Calculated properties

formula	space group	system	theory	remark	result
CaCuO2	C2	-	r²SCAN+U	-	E(trial's own order) − E(lowest order found, collinear or not) 0.0 meV per magnetic atom; energy gain of noncollinear order at fixed geometry 0.0 meV per magnetic atom; energy gain of noncollinear order over the lowest collinear state 0.0 meV per magnetic atom; noncoplanar stabilization energy relative to the most stable coplanar or collinear spin configuration 0.0 meV per magnetic atom; μ₀M (noncollinearity allowed) 0.00 T; net magnetic moment per magnetic atom with unconstrained spin directions 0.00 μB
VCr3Ni3	Amm2	-	r2SCAN meta-GGA	-	computed band gap 0.00 eV
MgFe3Al2	P-3m1	-	r2SCAN meta-GGA	-	B0 98 GPa
InAlSnO4	Pnma	-	r²SCAN+rVV10	-	average volume per atom 13.9 Å3/atom
CrZrSe3F	C2/m	-	r²SCAN+rVV10	the magnetic order is undecided	maximum local moment m_max 2.94 μB; μ_0M_s 0.28 T; absolute spin polarisation at the Fermi level 95 %; FM stabilisation energy against the most favourable competing order 0.0 meV per magnetic atom
BeZnGe2As4	I-42m	-	G0W0@HSE06 with spin-orbit coupling	-	signed inversion gap at the G0W0 level (negative when bands are inverted) 0.99 eV; G0W0 class margin 0.99 eV
rhombohedral C2ILi3	R3m	-	r2SCAN meta-GGA	-	total magnetic moment per atom 0.00 μB/atom
orthorhombic Al2O6ScY	Pmc21	-	a fit to the RPA's screening (on r²SCAN's bands)	-	inverse screening length 1.49 Å⁻¹
tetragonal LiN2O6Rb	P-421m	(111)-oriented surface	r2SCAN meta-GGA	perhaps lowered by a distortion	γ_surf 0.07 J/m^2
NbFeC2	R-3m	-	r2SCAN meta-GGA	-	formation energy from the elements 0.09 eV per atom
monoclinic As4CsSr4Y	P21/c	-	r2SCAN meta-GGA	-	density ρ 4.04 g/cm3; formation energy ΔEcp relative to the most competing phases 110 meV atom⁻¹; cohesive energy (E_coh) 3.57 eV per atom
tetragonal O4RuTi	I41/a	-	r2SCAN meta-GGA	-	formation energy from the elements -2.21 eV per atom
trigonal As2Ca2Cl2MgZn	P3m1	-	HSE06 hybrid DFT	-	total magnetic moment per atom 0.00 μB/atom
orthorhombic O4Sn2W	Pnc2	-	r²SCAN+rVV10	-	formation energy from the elements -1.74 eV per atom
ZrCoPd2	P4/mmm	-	r2SCAN meta-GGA	the magnetic order is undecided	total magnetic moment per atom 0.20 μB/atom
MgGaAt5	C2/m	-	r²SCAN+rVV10	-	computed band gap 1.42 eV
CuMnCrO4	Imma	-	r²SCAN+U	-	average volume per atom 10.3 Å3/atom
orthorhombic O5Y4	Pbca	-	r²SCAN+rVV10	-	total magnetic moment per atom 0.00 μB/atom
TaWMn3Ge	P63mc	-	r2SCAN meta-GGA	-	average volume per atom 13.5 Å3/atom
monoclinic Te7Ti3	C2/m	-	r²SCAN+rVV10	-	total magnetic moment per atom 0.00 μB/atom
SrInO2(NO2)	P-1	-	r2SCAN meta-GGA	-	density ρ 4.83 g/cm3; formation energy ΔEcp relative to the most competing phases 81 meV atom⁻¹
FeP3N6	P42/nmc	-	r²SCAN+rVV10	-	total magnetic moment per atom 0.00 μB/atom
Sc2FeCo	I4/mmm	-	r2SCAN meta-GGA	-	B0 79 GPa
monoclinic RuSi3W2	P21	-	r2SCAN meta-GGA	-	formation energy ΔEcp relative to the most competing phases 63 meV atom⁻¹; cohesive energy (E_coh) 6.35 eV per atom; DOS(EF) 0.41 per eV per atom
GeNbO4	P1	-	r2SCAN meta-GGA	-	density ρ 4.42 g/cm3; formation energy ΔEcp relative to the most competing phases 96 meV atom⁻¹; cohesive energy (E_coh) 5.88 eV per atom
monoclinic CNb3Ti2	C2	-	r2SCAN meta-GGA	-	average volume per atom 15.6 Å3/atom
CoGe2	Cmce	-	r2SCAN meta-GGA	-	average volume per atom 14.1 Å3/atom
trigonal AlBiSc2Te5	P3m1	-	r²SCAN+rVV10	-	average volume per atom 31.3 Å3/atom
hexagonal Al3In2MnO12Sc2	P-6m2	-	r2SCAN meta-GGA	-	computed band gap 0.81 eV
cubic BaO6Re2Sr	Fm-3m	-	HSE06 hybrid DFT	-	average volume per atom 12.8 Å3/atom
Ga4AlAs5	R3m	-	r2SCAN meta-GGA	-	total magnetic moment per atom 0.00 μB/atom
orthorhombic Cr2PdRb2Se4	Fmmm	-	r²SCAN+rVV10	-	density ρ 4.81 g/cm3; formation energy ΔEcp relative to the most competing phases 76 meV atom⁻¹; cohesive energy (E_coh) 3.62 eV per atom